{"formula": "AuNaPd2Sb", "sg": "P4/nmm", "xc": "PBE", "mass density [g/cm³]": 8.72, "E_hull (compound itself excluded from the hull) [meV/atom]": 122, "cohesive energy [eV atom⁻¹]": 3.15, "DOS at the Fermi level [per eV per atom]": 0.53}
{"formula": "RbB5C", "sg": "I4/mmm", "xc": "r²SCAN", "bulk modulus B_0 [GPa]": 152}
{"formula": "BiPbY2Zn", "sg": "R3m", "xc": "r²SCAN", "volume per atom [Å³ per atom]": 27}
{"formula": "Cs4F6Sn", "sg": "Imm2", "xc": "r2SCAN+rVV10", "volume per atom [Å³ per atom]": 26}
{"formula": "LiSbSr", "sg": "Pnma", "xc": "r²SCAN", "modulus of rigidity (G) [GPa]": 28, "elastic modulus (E) [GPa]": 66}
{"formula": "BrCrMnSeTe", "sg": "Pnma", "xc": "r²SCAN", "calculated band gap [eV]": 0.5}
{"formula": "Lu2Ni17", "sg": "R-3m", "experiment": "Lu2Ni17 (P63/mmc): saturation moment per atom 0.263 μB (possible nickel contamination, not corrected)", "xc": "r²SCAN", "largest local moment [μ_B]": 0.63, "magnetization [T]": 0.45, "absolute value of the spin polarization at E_F [%]": 71, "E(lowest non-FM order) − E(FM) [meV per magnetic atom]": 49}
{"formula": "AgBa2Bi2Li", "sg": "P-6m2", "xc": "HSE06", "heat of formation [eV atom⁻¹]": -0.9}
{"formula": "NiCoAlO4", "sg": "Imma", "xc": "r2SCAN+U", "mass density [g/cm³]": 5.29, "E_hull (compound itself excluded from the hull) [meV/atom]": 42}
{"formula": "AlRh2Ti", "sg": "Fm-3m", "xc": "PBEsol", "magnetization M [μB per atom]": 0.0}
{"formula": "AlCsMgSb2", "sg": "P3m1", "case": "no spin", "xc": "r2SCAN+rVV10", "volume per atom [Å³ per atom]": 34}
{"formula": "GdPt2Sn", "sg": "P63/mmc", "xc": "r²SCAN", "mass density [g/cm³]": 13.50, "E_hull (compound itself excluded from the hull) [meV/atom]": -25, "cohesive energy [eV atom⁻¹]": 5.69, "DOS at the Fermi level [per eV per atom]": 0.45}
{"formula": "NbO6Ra2Sc", "sg": "Pma2", "xc": "HSE06", "calculated min. direct gap [eV]": 3.63}
{"formula": "MgZnPt2O6", "sg": "R3", "xc": "r²SCAN", "magnetization M [μB per atom]": 0.0}
{"formula": "silver bismuth diselenide", "sg": "Fd-3m", "xc": "HSE06", "calculated min. direct gap [eV]": 1.85}
{"formula": "Co2Si3Ta3", "sg": "Cmcm", "xc": "r²SCAN", "magnetization M [μB per atom]": 0.0}
{"formula": "NiAs-type CuSn", "sg": "P63/mmc", "xc": "rev-vdW-DF2", "mass density [g/cm³]": 7.97, "DOS at the Fermi level [per eV per atom]": 0.33}
{"formula": "BaGa2Se4", "sg": "Cccm", "xc": "PBE", "volume per atom [Å³ per atom]": 30}
{"formula": "RbOH·4H2O", "sg": "Amm2", "xc": "r2SCAN+rVV10", "magnetization M [μB per atom]": 0.0}
{"formula": "InRbScSe3", "sg": "C2/m", "xc": "r²SCAN", "mass density [g/cm³]": 3.87, "E_hull (compound itself excluded from the hull) [meV/atom]": 15, "cohesive energy [eV atom⁻¹]": 3.91}
{"formula": "4H-barium manganese trioxide", "sg": "P63/mmc", "experiment": "BaMnO3 (β, hexagonal, P63/mmc): density 6.07 g/cm³ (pycnometry)", "xc": "r²SCAN", "mass density [g/cm³]": 6.31, "E_hull (compound itself excluded from the hull) [meV/atom]": 13, "cohesive energy [eV atom⁻¹]": 5.36}
{"formula": "BiHfNi", "sg": "F-43m", "xc": "the learned potential PET-OMATPES, at its own relaxed structure and not DFT's", "MLIP-relaxed volume [Å³ per atom]": 20.07, "ML-potential energy of formation for structures optimised with the same potential [eV atom⁻¹]": -0.235, "formation energy with respect to competing phases, with relaxations and energies from the same ML interatomic potential [meV/atom]": 178}
{"formula": "Cs4Mn3O15V4", "sg": "R-3", "xc": "r2SCAN+U", "calculated min. direct gap [eV]": 2.12}
{"formula": "F6LuNaTl2", "sg": "C2/m", "case": "gap: HSE06, wavelength: 589, thickness: 500", "xc": "r2SCAN with independent particles and HSE06's gap", "high-frequency dielectric constant ε_∞ in the independent-particle approximation": 2.93}